formula & space group & functional & result \\
\hline
LaRhP & I41md & DFT (PBEsol) & density of states within about 0.2 eV of the Fermi level 0.556 states/eV per atom \\
ZrPtS$_4$ & C2/m & HSE06+D3 & energy relative to the P2/m order -23.27 meV/atom \\